Computed values

Within r²SCAN, for the best-conducting or the mean polarisation, BiIn2GaO5 (P-6m2) is found to have a photon energy at which the interband ε2 reaches 1 for the best-conducting or the mean polarization of 2.11 eV and an energy of the lowest-lying plasmon mode for the most conducting or the mean polarization of 2.02 eV.

CoSnTa2O8 (Cmcm) was studied in r²SCAN+U, where its theoretical smallest direct gap equals 2.46 eV and its theoretical band gap in the presence of spin-orbit coupling equals 2.43 eV.

ZrPtPb (F-43m) was studied in r2SCAN meta-GGA, where its total magnetic moment per atom equals 0.0 μB/atom.

Within r²SCAN, for the best-conducting or the mean polarisation, Th2C3 (thorium sesquicarbide) (I-43d) (remark: above a zero of ε1 at 0.24 eV that is too damped to count) is found to have an energy of the lowest-lying plasmon mode for the most conducting or the mean polarization of 15.23 eV.